DFT results

Q: What does PBEsol give for MoAg6 in Fm-3m (-1.5% uniaxial strain along [111])?
A: The volume is 18.6 Å³ per atom.

Q: What does PBEsol give for C3Si3N8 in Pm, no. 6?
A: The density is 3.368 g/cm³, the mean distance to the nearest neighbour is 1.529 Å, the lattice constant a is 6.924 Å, the lattice constant b is 2.669 Å, the lattice constant c is 7.065 Å and the β of the conventional cell is 118.7 °.